DFT results

crystal  space group  system  theory  remark  ionisation energy [eV]  measured
CrBr2  C2/m  sheet, 4 layers  HSE06 hybrid DFT  not the ground state  6.33  -
periclase (magnesium monoxide)  -  (001) slab, 4.2 Å film  HSE06@PBE  -  6.53  MgO (Fm-3m): ionisation energy 6.7 eV (MIES)
cubic cadmium difluoride(111) slab  -  9.5 Å film  PBEsol+D3(BJ)  -  8.33  CdF2 (Fm-3m): ionisation energy 11.7 eV (photoemission threshold, Ar-sputtered and annealed surface, UPS)
AgTlSe  Pnma  (010) surface, 9.2 Å film  DFT-LDA  -  5.09  -
Ag2CO3  P21/m  (001) surface, 14.8 Å film  DFT (PBE)  -  6.24  -
PbSnO2  P4mm  sheet, 1 layer  PBE0@PBE  doubtful  6.67  -
MgSn2O3  C2/m  sheet, 1 layer  PBE+D3  -  4.59  -
GaAl2Sb3  P3m1  (11-20) surface, 8.7 Å film  HSE06 hybrid DFT  -  5.15  -